Simulation summary

With DFT-HSE06, we obtain for a potassium interstitial (K_i) in ordered In0.5Al0.5P in P-4m2 a distance from the K atom to its nearest neighbour, Al (charge +1) of 2.72 Å. Calculations on a potassium interstitial (K_i) in ordered AlSb0.125As0.875 in F-43m (ordered alloy) with DFT-HSE06 yield a distance from the K atom to its nearest neighbour, Al (charge +1) of 2.74 Å.